First-principles data

tetragonal Cd4MnS4Se (100) surface (space group I-4, #82), film thickness 13.8 Å by HISS => maximum site-projected spin moment 4.546 μ_B
chalcopyrite-type ZnGeP2, Nb_Zn center, on 1 of 8 sublattice sites by PBEsol => maximum site-projected spin moment 0.409 μ_B
tetragonal Cs2MnF5 (space group P4/mmm, #123) by r2SCAN+rVV10 (remark: not the ground state) => maximum site-projected spin moment 3.435 μ_B
K2VBr6, (111)-oriented slab, roughly 12 angstroms thick, using the ordered phase's crystallographic axes, outermost potassium atoms replaced by cesium by HSE06 => maximum site-projected spin moment 1.063 μ_B
hexagonal CsMnBr3 (space group P6_3/mmc, #194) by LDA (remark: not the ground state) => maximum site-projected spin moment 4.253 μ_B [observed: ordered moment = 3.5 μB (CsNiCl3 type, for Mn, 4.5 K)]
SrI2 (space group Pbca), Te substituting for I (3-fold site), 1 in 16 by HSE06 (remark: doubtful: two programs disagree under PBEsol) => maximum site-projected spin moment 0.702 μ_B
hexagonal Ca6FeN5 (space group P6_3/mcm, #193) by HISS => maximum site-projected spin moment 2.650 μ_B
tetragonal Co3CuAl2 (space group P4mm, #99), V_Cu⁰ center, 24-atom simulation cell by HISS => maximum site-projected spin moment 1.957 μ_B
monoclinic Ca2CuF8 (100) surface (space group C2/m, #12), film thickness 13.3 Å by PBEsol => maximum site-projected spin moment 0.522 μ_B
tetragonal KNa2CrO4 (space group I-42m, #121) by HSE06 => maximum site-projected spin moment 0.837 μ_B
In3S4 (space group I41/amd), V substituting for In (6-fold site), 1 in 12 by HSE06 => maximum site-projected spin moment 2.415 μ_B
trigonal CrSeBr (space group P3m1, #156), 2D form, 2-layer slab by HSE06 => maximum site-projected spin moment 3.222 μ_B